[optB88-vdW//rev-vdW-DF2] O7V4 (space group P-1, no. 2) (remark: not checked against measurements; open d shells are described poorly without a U): enthalpy of formation at 298 K from solid V and O2 gas at 1 bar (harmonic approximation) = -2.597 eV atom⁻¹
[binary-encounter-Bethe (BEB) theory on Hartree-Fock orbitals with an ωB97M-V threshold] gaseous Co(CO)(NO)(PH3), name: carbonyl(nitrosyl)(phosphine)cobalt (remark: not checked against measurements; its ionization threshold is unsure; Hartree-Fock's electronic state may differ from DFT's; spin-contaminated): peak total electron-impact ionisation cross-section = 11.9 Å², electron energy at the peak of the ionisation cross section = 93 eV
[HSE06 ΔSCF on r²SCAN geometries] GaInO4Zn (space group P2/m, no. 10), oxygen self-interstitial (O(i)), Ga and Zn ordered in rows, charge 0, on the O site with 1 Ga at 1.94 Å and 3 In at 2.21 to 2.23 Å, atom: O with 1 O at 1.45 Å, 1 Ga at 1.90 Å and 1 In at 2.17 Å, part of the defect (remark: such values missed their lab check): O 1s binding energy minus its site-averaged value in the defect-free lattice = 1.84 eV
[ωB97M-V//PBE0-D3(BJ)] gas-phase reaction SiF3I → SiF3 + I: enthalpy of reaction at 298 K = 325.2 kJ mol⁻¹